Within GGA-PBEsol, full-Heusler VMn₂Si is found to have a density of states within about 0.2 eV of the Fermi level of 0.719 states/eV per atom, a mean Fermi velocity of 2.451 10⁵ m/s, a spin polarisation near the Fermi level of -31.36 %, a shear modulus (Hill average) of 141.2 GPa, a Young's modulus (Hill average) of 356.9 GPa and an elastic constant C11 of 407.6 GPa.
ScCoO3 in P4mm (at 3 GPa) was studied in GGA-PBEsol, where its density of states within about 0.2 eV of the Fermi level equals 0.538 states/eV per atom and its largest spin moment on one atom equals 1.427 μB.